First-principles data

*(CH3)2NNH2 → *CH3N(CH2)NH2 + *H on Mo(110) predosed with iodine to 5.3 atoms nm⁻², surface cell area 1.12 nm² | r²SCAN+rVV10//rev-vdW-DF2 (remark: the same calculation in rev-vdW-DF2 missed its lab check on clean surfaces' barriers; the barrier may be too high, as the path starts above the reactants' lowest state; any barrier to entering the layer is left out) | saddle-point energy with respect to the gaseous reactant -0.19 eV
rutile titania, manganese at the titanium position, charge +1, spin 2, about C1 symmetry, nucleus: O with 3 Ti at 1.94 to 1.99 Å, 4.13 Å from the atom with the most spin, mean of 4 alike | DFT-HSE06 (remark: a lower, rearranged state exists) | smallest-magnitude principal value of the ¹⁷O hyperfine tensor -0.01 MHz | oxygen-17 hyperfine interaction tensor eigenvalue with the middle absolute value -0.09 MHz | ¹⁷O A-tensor eigenvalue of largest magnitude -3.35 MHz | core contribution to the ¹⁷O Fermi contact term 0.80 MHz